With DFT (PBEsol), we obtain for the (10-10) AuCdSn2 surface in P-3m1 (11.7 Å film) a nearest-neighbor distance averaged over all atoms of 2.786 Å, a film thickness (nucleus to nucleus) of 9.950 Å and a min. internuclear distance of 2.762 Å.

With DFT (PBE), we obtain for the (0 0 1) Cu4TiS4 surface in I-42m (10.7 Å film) a nearest-neighbor distance averaged over all atoms of 2.299 Å, a film thickness (nucleus to nucleus) of 8.130 Å and a min. internuclear distance of 2.251 Å.

Calculations on the (1 1 0) Ni2AuSn surface in Fm-3m (8.8 Å film) with DFT (PBE) yield a nearest-neighbor distance averaged over all atoms of 2.635 Å, a film thickness (nucleus to nucleus) of 7.172 Å and a min. internuclear distance of 2.604 Å.

With DFT (PBEsol), we obtain for the (1 1 0) RuNiAl2 surface in P4/mmm (4.2 Å film) a nearest-neighbor distance averaged over all atoms of 2.471 Å, a film thickness (nucleus to nucleus) of 2.148 Å and a min. internuclear distance of 2.448 Å.

Calculations on the (110) surface of orthorhombic tridymite (SiO2) in C2221 (8.7 Å film) with DFT (PBEsol) yield a nearest-neighbor distance averaged over all atoms of 1.620 Å, a film thickness (nucleus to nucleus) of 5.430 Å and a min. internuclear distance of 1.594 Å.

With DFT (PBEsol), we obtain for the (0 0 1) Ti4NbN5 surface in Immm (7.5 Å film) a nearest-neighbor distance averaged over all atoms of 2.007 Å, a film thickness (nucleus to nucleus) of 5.956 Å and a min. internuclear distance of 1.960 Å.

With DFT (PBE), we obtain for the (0 0 1) C49 HfSi2 surface (9.1 Å film) a nearest-neighbor distance averaged over all atoms of 2.535 Å, a film thickness (nucleus to nucleus) of 7.593 Å and a min. internuclear distance of 2.376 Å.

With PBE+D3(BJ), we obtain for a 2D sheet of Sb3GaSe2Te4 in Cm (2 layers) a nearest-neighbor distance averaged over all atoms of 2.855 Å, a distance between the outermost atomic planes of 16.65 Å and a mean spacing of neighbouring layers of 9.720 Å.

Calculations on a 2D sheet of Hf2VSe6 in C2/m (1 layer) with PBE+D3(BJ) yield a nearest-neighbor distance averaged over all atoms of 2.591 Å, a distance between the outermost atomic planes of 3.247 Å, a length of lattice vector a of 3.599 Å and a unit-cell parameter b of 18.70 Å.

With DFT (PBEsol), we obtain for the (110) surface of TiPdSi in F-43m (8.2 Å film) a nearest-neighbor distance averaged over all atoms of 2.449 Å, a film thickness (nucleus to nucleus) of 6.127 Å and a min. internuclear distance of 2.409 Å.

Calculations on the (1 0 0) TaAsP surface in C2/m (4.0 Å film) with DFT (r2SCAN) yield a nearest-neighbor distance averaged over all atoms of 2.508 Å, a film thickness (nucleus to nucleus) of 3.094 Å and a min. internuclear distance of 2.432 Å.

Calculations on the (10-10) NiMn surface in R-3m (7.7 Å film) with DFT (PBEsol) (remark: doubtful) yield a nearest-neighbor distance averaged over all atoms of 2.342 Å, a film thickness (nucleus to nucleus) of 6.837 Å and a min. internuclear distance of 2.248 Å.

With DFT (PBEsol), we obtain for the (0 1 0) Zr4CrN5 surface in Immm (9.0 Å film) a nearest-neighbor distance averaged over all atoms of 2.159 Å, a film thickness (nucleus to nucleus) of 7.011 Å and a min. internuclear distance of 2.076 Å.

With PBE+D3(BJ), we obtain for a 2D sheet of In4Ga2Se5S in Cm (2 layers) a nearest-neighbor distance averaged over all atoms of 2.530 Å, a distance between the outermost atomic planes of 13.53 Å and a mean spacing of neighbouring layers of 8.174 Å.

Calculations on a 2D sheet of MoSeTe in P63mc (1 layer) with rVV10 yield a nearest-neighbor distance averaged over all atoms of 2.640 Å, a distance between the outermost atomic planes of 3.516 Å and a length of lattice vector a of 3.472 Å.

Calculations on the (10-10) wurtzite CdSe surface in P63mc (3.8 Å film) with DFT (PBE) yield a nearest-neighbor distance averaged over all atoms of 2.600 Å, a film thickness (nucleus to nucleus) of 1.889 Å and a min. internuclear distance of 2.600 Å.